Computed values

Calculations on Li2InGaSe4 (I-4) (at 6 GPa) with PBEsol yield a mean atomic volume of 21.5 Å3/atom.